Within optB88-vdW on rev-vdW-DF2 geometries, an ordered monolayer of the alkyne C6H10 (R-C≡CH → RCC* + ½ H2, R = butyl) on adsorbate-free Al(111) surface (3.63 molecules per nm², 1 per cell) (remark: not checked against measurements; noisy by about 0.05 eV) is found to have a work function of the surface without the monolayer of 4.22 eV.
An ordered monolayer of the phosphonic acid C8H19O3P (R-PO(OH)2 → RPO3H* + ½ H2, R = octyl) on theta-TaN(0001) terminated by Ta (3.36 molecules per nm², 1 per cell) was studied in r2SCAN+rVV10 on rev-vdW-DF2 geometries (remark: not checked against measurements), where its work function of the surface without the monolayer equals 5.24 eV.
Within r2SCAN+rVV10 on rev-vdW-DF2 geometries, an ordered monolayer of the phosphonic acid C4H11O3P (R-PO(OH)2 → RPO3H* + ½ H2, R = butyl) on adsorbate-free W2N(001) (tetragonal, β-Mo2N prototype) (3.64 molecules per nm², 2 per cell) (remark: not checked against measurements) is found to have a work function of the surface without the monolayer of 3.92 eV.
An ordered monolayer of the carboxylic acid C12H25NO2 (R-COOH → RCOO* + ½ H2, R = 11-aminoundecyl) on adsorbate-free Ni(111) surface (3.85 molecules per nm², 1 per cell) was studied in optB88-vdW on rev-vdW-DF2 geometries (remark: not checked against measurements; noisy by about 0.05 eV), where its work function of the surface without the monolayer equals 5.39 eV.
An ordered monolayer of the alcohol C18H38O (R-OH → RO* + ½ H2, R = octadecyl) on adsorbate-free Pt(111) surface (5 molecules per nm², 1 per cell) was studied in optB88-vdW on rev-vdW-DF2 geometries (remark: not checked against measurements; noisy by about 0.05 eV), where its work function of the surface without the monolayer equals 5.99 eV.
Within optB88-vdW on rev-vdW-DF2 geometries, an ordered monolayer of the sulfonic acid C6H6O3S (R-SO3H → RSO3* + ½ H2, R = phenyl) on pristine RuAl(110) (3.99 molecules per nm², 2 per cell) (remark: not checked against measurements; r2SCAN+rVV10's magnetism here may be an artefact; noisy by about 0.05 eV) is found to have a work function of the surface without the monolayer of 4.92 eV.
Within r2SCAN+rVV10 on rev-vdW-DF2 geometries, an ordered monolayer of the amine C4H11N (R-NH2 → RNH2*, R = butyl) on adsorbate-free Ag(111) surface (5.56 molecules per nm², 2 per cell) (remark: not checked against measurements) is found to have a work function of the surface without the monolayer of 4.53 eV.
An ordered monolayer of the thiol C10H5F17S (R-SH → RS* + ½ H2, R = 1H,1H,2H,2H-perfluorodecyl) on bare Ti(0001) (2.25 molecules per nm², 1 per cell) was studied in optB88-vdW on rev-vdW-DF2 geometries (remark: not checked against measurements; r2SCAN+rVV10's magnetism here may be an artefact; noisy by about 0.05 eV), where its work function of the surface without the monolayer equals 4.58 eV.